Calculated properties

Calculations on a Zn atom (bonded to 4 O; 3.74 Å from the defect) at an O vacancy with one H 2.3 Å away (charge +1; as H on metal; the missing O was bonded to 1 In, 1 Ga and 1 Zn; the metals nearest to the vacant site are In at 2.1 Å, Zn at 2.4 Å, Ga at 3.3 Å, In at 3.5 Å and Zn at 3.7 Å) in reduced-density amorphous InGaZnO4 (ρ = 5.24 g cm⁻³) with LAK on r2SCAN geometries (remark: such values missed their lab check; a learned potential made the glass; includes a lasting rearrangement of the glass; the sign means little, as η is near 1) yield a C_Q(⁶⁷Zn) of 18.2 MHz.

With rev-vdW-DF2, we obtain for N2H4* → NH2NH* + H* on Ru(10-15) with 1.2 chd per nm² (1.69 nm² cell, chd: 1,3-cyclohexadiene) (remark: this method missed its lab check on clean surfaces' barriers; any barrier to entering the layer is left out) a transition-state energy referenced to the vapor-phase reactant of -0.96 eV.

With LC-ωPBE-D3(BJ)/SMD//B3LYP-D4, we obtain for HF2⁻ attack on a Si(GeH3)(OH)2-GeH3 cluster representing SiGe with Si–Ge bond rupture in aqueous medium (1 further explicit water, etchant at 1 mol/L, associative path) (remark: this method missed its lab check; with so few waters the barrier may be far off; ωB97M-V's barriers for Ge and SiGe are far above those from measured etch rates) a largest free energy barrier at 25 °C measured from the reactants or any preceding minimum of 64.2 kJ/mol and a log10 of the Eyring rate constant per bond (s⁻¹) at 25 °C and 1 M etchant of 1.5.

Calculations on the (La_Hf + Zr_Hf) complex in monoclinic HfO2 (P2_1/c, #14) (charge +1, spin 1, about C1 symmetry, nucleus: Hf with 7 O at 2.00 to 2.30 Å, 3.98 Å from the atom with the most spin) with DD-PBE0 on HSE06 geometries (remark: the isotropic part lacks core polarization) yield an isotropic component of the ¹⁷⁷Hf hyperfine tensor of -11.3 MHz and an axial part (A∥ − A_iso)/2 of the ¹⁷⁷Hf hyperfine tensor of 0.59 MHz.

With r2SCAN on r2SCAN+rVV10 geometries, we obtain for a C atom (in C5HF6O2; bonded to O and 2 C; one of 2 alike) of reacted hexafluoroacetylacetone (enol) (split into C5HF6O2 (on Y) and H (on O)) on hydroxylated bixbyite Y2O3(111) substrate with 3.1 × 10¹⁴ bridging OH groups/cm² (coverage 0.52 per nm²) (remark: other products may be lower) a net Bader charge of the carbon atom in the ground state of 0.96 e and a spread of initial-state C 1s binding-energy shifts over like sites (maximum minus minimum) of 0.06 eV.

With PBEsol on r2SCAN+rVV10 geometries, we obtain for perovskite-type BaTiO3 in which strontium replaces 2 of the barium atoms and zirconium replaces 2 of the titanium atoms in 8 formula units (one quasi-random cell, stress-free, space group Cm, pseudocubic axes a ≤ b ≤ c) (remark: this method missed its lab check) an ε∞ along a of 5.57, an electronic dielectric constant ε∞ along b of 5.57 and an optical permittivity ε∞ along c of 5.27.

Calculations on the (Ga_Mg + Ti_Mg) complex in MgO (charge -1, spin 1, about C2v symmetry, nucleus: O with 5 Mg at 1.97 to 2.15 Å, 3.63 Å from the atom with the most spin, mean of 2 alike) with r2SCAN on HSE06 geometries (remark: in a test radical the isotropic part was over 25% off the all-electron value) yield an isotropic hyperfine interaction with the oxygen-17 nucleus of 0.33 MHz and a ¹⁷O anisotropic HFCC A_aniso (A∥ = A_iso + 2A_aniso) of -0.81 MHz.

With r2SCAN, we obtain for MoP (P-6m2, #187) (WC-type structure, in shear on (10-10) along [-12-10], other stresses relaxed) (remark: this method missed its lab check) a τ_ideal (true shear stress, first peak) of 17.2 GPa and a normalized ideal shear strength τ_max/G of 0.141.

With r2SCAN ΔSCF on r2SCAN+rVV10 geometries, we obtain for an F atom (bonded to C; one of 6 alike) of intact adsorbed hexafluoroacetylacetone (enol) on clean cubic TaN(100) in a distorted geometry (coverage 0.65 per nm²) (remark: not checked against measurements; the thin slab distorts; the surface is metastable, as it has a lower form; the slab is probably too thin, so it may be 0.4 eV off) a core-level F 1s binding-energy shift (relative to F bonded to C in gaseous Hhfac, a mean over 6 such atoms, after adding the adsorbate-free surface's work function) of -2.78 eV, an initial-state part of the F 1s shift (relative to F bonded to C in gaseous Hhfac, a mean over 6 such atoms, after adding the adsorbate-free surface's work function) of -0.95 eV and a final-state (screening) part of the F 1s shift (relative to F bonded to C in gaseous Hhfac, a mean over 6 such atoms, after adding the adsorbate-free surface's work function) of -1.83 eV.

Calculations on (110) cleavage of RuTi (Pm-3m, #221) with r2SCAN (remark: this method missed its lab check; leaves out plastic flow and lattice trapping) yield a minimum Griffith mode-I fracture toughness over crack-front directions of 1.32 MPa m^0.5 and a Griffith fracture toughness K_Ic (max. over crack front orientations) of 1.39 MPa m^0.5.

With rev-vdW-DF2//r2SCAN+rVV10, we obtain for the reaction (O)2Al(OiPr)* + H2O → (O)2Al(OH)* + iPrOH (co-reactant's ligand exchange; following O-H* + AlMe2(OiPr) → O-AlMe(OiPr)* + CH4 and then O-H* + O-AlMe(OiPr)* → (O)2Al(OiPr)* + CH4; the grafted Al is bonded to two O and one OH of the surface) on hydroxylated α-Al2O3(0001) with 15.3 bridging OH/nm² (1.37 nm² cell) (remark: r2SCAN+rVV10 missed its lab check on barriers) an Ea from the adsorbed state of 0.77 eV, an apparent barrier referenced to separated reactants of 0.06 eV, an activation energy of the reverse reaction starting from the adsorbed products of 0.06 eV and a max(Ej − Ei) over all states i and later states j of the reaction path, including the desorbed state of 0.83 eV.

Calculations on an O atom (bonded to 1 H at 1.00 Å, 1 Ga at 2.02 Å and 2 In at 2.18 to 2.44 Å; bonded to the added H; 3.0 Å into the amorphous In3GaZn2O8 from the interface) at an O vacancy with added 2 H (charge +4; 2.1 Å into the amorphous In3GaZn2O8 from the interface) in a stack of amorphous HfO2 on amorphous In3GaZn2O8 with HSE06 ΔSCF (remark: atoms' shifts narrowly missed their lab check; one small model of the interface; includes a wider rearrangement of the stack; the passivant doesn't stay bonded at the defect) yield an O 1s BE shift (reference: mean peak position inside the amorphous In3GaZn2O8, defect absent) of 2.53 eV.

With r2SCAN+rVV10 with HSE06 band edges, we obtain for the Pd_i defect in hexagonal CdSe (in the growth that favours it most, with chemical potentials relative to the elements of -0.16 eV for Pd) (remark: a lower state may be missing; the defect may not keep this charge in a larger cell; an unsure finite-size correction; not checked against measurements) a formation energy in the +3 charge state with the Fermi level at the valence band maximum of 1.09 eV.

Calculations on gaseous NHtBu (name: tert-butylaminyl radical) with G0W0@ωB97X-D3(BJ)//ωB97X-D3(BJ) (remark: not checked against measurements) yield a BE of occupied level 13 (levels counted from the highest, degeneracies grouped) of 24.4 eV, a BE of occupied level 14 (levels counted from the highest, degeneracies grouped) of 27.3 eV and a BE of occupied level 15 (levels counted from the highest, degeneracies grouped) of 28.1 eV.

With r2SCAN, we obtain for an In atom (with a share of the trapped electrons; neighbours O at 2.13, 2.19 and 2.40 Å; nearest metal In at 3.12 Å; 4.07 Å from the defect) at an O vacancy holding one H (charge -1; as H on metal; the missing O was bonded to 4 In; nearest metals In at 2.0 Å, In at 2.2 Å, In at 2.4 Å, In at 2.6 Å and Ga at 3.4 Å) in amorphous oxide of In and Ga in the atomic ratio 2:1 (remark: not checked against measurements; a learned potential made the glass; it may ionize in a larger cell; metals trap two of the electrons, and in HSE06 such forms are almost never as stable as charge +1; includes a lasting rearrangement of the glass; without the cell's charged background, about 0.2 eV higher per unit of positive charge; with the core hole its sign may differ) a ΔEB(In 1s, initial state) with respect to the pristine-film In average of 0.23 eV and a defect-induced initial-state shift in the In 1s binding energy of the same atom of -0.13 eV.

Calculations on N on O's site near the interface of amorphous SiO2 on amorphous InGaZnO4 (3.0 Å into the amorphous InGaZnO4 from interface 1, at a site bonded to 1 Ga + 1 In + 2 Zn) with HSE06 (remark: one site in one model; this method missed its lab check) yield a Fermi contact coupling of 14N at the atom carrying the most spin, charge state +4 of 39.0 MHz.

Calculations on an ordered monolayer of the carboxylic acid C13H10O2 (R-COOH → RCOO* + H*, R = biphenyl-4-yl, H* on a surface anion) on bare rutile SnO2(110) with rev-vdW-DF2 (remark: not checked against measurements; sensitive to the slab's thickness; a small difference, which magnifies errors; at one density or more, not every molecule is bonded to the surface; at one density or more, protons moved, so the layer isn't quite the equation's product) yield a reaction energy per additional molecule as coverage goes from 3.11 to 4.66 nm⁻² (negative if favourable) of -2.0 eV.

Calculations on an O atom (bonded to 4 Zn; to 1 In and 3 Zn without the defect; 3.14 Å from the defect) at interstitial H (charge -1; as a hydroxyl; nearest metals Ga at 2.5 Å, Zn at 2.7 Å, Ga at 2.8 Å, Zn at 2.9 Å and In at 2.9 Å) in amorphous multicomponent oxide with In, Ga and Zn cations in a mole ratio of 1:3:6 with r2SCAN (remark: not checked against measurements; a learned potential made the glass; metals trap two of the electrons, and in HSE06 such forms are almost never as stable as charge +1; includes a lasting rearrangement of the glass; without the cell's charged background, about 0.2 eV higher per unit of positive charge; with the core hole its sign may differ) yield a ΔEB(O 1s, initial state) with respect to the pristine-film O average of -0.01 eV and a defect-induced initial-state shift in the O 1s binding energy of the same atom of 0.58 eV.

With r2SCAN molecular dynamics, we obtain for the recoil ejection of NH from the surface of amorphous Si2N2O with 1.7 NH2, 3.4 OH and 3.4 NH per 100 Å² (kick along the outward normal to the group NH as a whole, which has 2 N-Si bonds to the surface and whose N lies 1.94 Å below the highest atom, 1.18 nm² cell at 0 K, one trajectory after a recoil of 10.66 eV) (remark: a learned potential made the glass) a maximum atomic displacement in the slab as the NH clears the surface of 1.07 Å.

Calculations on an O atom (neighbours Ga at 1.82 Å (which has 4 O), In at 2.11 Å (5 O), In at 2.18 Å (5 O); 3.09 Å from the defect) at an O vacancy (charge 0; the missing O was bonded to 2 In and 1 Ga; nearest metals Zn at 1.5 Å, Ga at 1.8 Å, In at 2.2 Å, In at 2.4 Å and In at 3.7 Å) in amorphous multicomponent oxide with In, Ga and Zn cations in a mole ratio of 1:2:1 with LAK with a full core hole on r2SCAN geometries (remark: such values missed their lab check; a learned potential made the glass) yield an O K-edge NEXAFS onset shift referenced to the same atom without the defect of 0.05 eV and an O K-edge XANES centroid shift (same atom, with defect minus without) of 0.03 eV.

With r2SCAN+rVV10, we obtain for zinc blende ZnO with Na on 16.7% of the cation sites and Ga on 16.7% of the cation sites (stress-free, one quasi-random Zn32Na8Ga8O48 cell) an effective coordination number of zinc of 3.8, a mean bond length around Zn of 1.962 Å, an effective coordination number of gallium of 3.9, a mean bond length around Ga of 1.864 Å, an effective coordination number of sodium of 4.0 and a mean bond length around Na of 2.186 Å.

With HSE06, we obtain for a Si vacancy near the interface of SiO2 on Si(001) under 1.5% biaxial tension (2.1 Å into the Si from interface 1, at a site bonded to 4 Si) (remark: one site in one model; the defect moves or rebonds away from this site; its rebonding leaves an atom further out short of a bond; this method missed its lab check) a Fermi contact coupling of 29Si at the atom carrying the most spin, charge state -1 of -452.7 MHz.

Calculations on substitutional Ga on an Hf site near the amorphous HfO2/amorphous InGaZn4O7 interface (1.0 Å into the amorphous HfO2 from interface 1, at a site bonded to 7 O) with TASK (remark: one site in one model; a metastable level in HSE06; includes a wider rearrangement of the stack; involves a charge at which the stack's own anions bond to each other; not converged with the cell's size; the same calculation in HSE06 missed its lab check) yield a defect level (+1/0) above EV of a-InGaZn4O7 of 1.09 eV.

With RPBE//rev-vdW-DF2, we obtain for Al/Ru-terminated RuAl(110) bearing a Me-amd adlayer (1.01 nm² cell, Me-amd: N,N'-dimethylacetamidinate) (remark: not checked against measurements; the surface itself rearranges; at best metastable in rev-vdW-DF2; a forced packing, past saturation) an adlayer energy of formation normalized per adsorbate, 4.9 adsorbates per nm², reference gases CH4, NH3 and H2 of 7.45 eV.